Compound; Space group; Case; Functional; Theoretical band gap [eV]
K2PbSSe; No. 11; (010) facet, 4.3-Å-thick slab; HISS; 3.17